Computed values

AlGa2As3 (11-20) surface (#156), 10.0 Å slab / r²SCAN / γ_surf: 0.77 J m⁻²
SiSe2 (I-42d), (110) surface, 6.0 Å film / r²SCAN (remark: doubtful: it includes the strain energy of another functional's geometry) / γ_surf: 0.53 J m⁻²
CuAl5 (001) surface (#10), 13.3 Å slab / PET-MAD-S 1.6 (machine-learned potential) / γ_surf: 0.98 J m⁻²
HfNbN2 (001) surface (#59), 15.8 Å slab / PET-OMAD-S (machine-learned potential) / γ_surf: 2.01 J m⁻²
L12 Ni3Fe (Pm-3m), (111) surface, 4.0 Å film / PET-OMat-S (machine-learned potential) / γ_surf: 2.05 J m⁻²
B20 MnSi (001) surface, 6.7 Å slab / GGA-PBEsol / γ_surf: 2.45 J m⁻²
Al2Cu (001) surface (#10), 6.6 Å slab / LDA (remark: doubtful: it includes the strain energy of another functional's geometry) / γ_surf: 1.19 J m⁻²
HfTi2 (110) surface (#12), 5.7 Å slab / PET-OMat-S (machine-learned potential) / γ_surf: 1.83 J m⁻²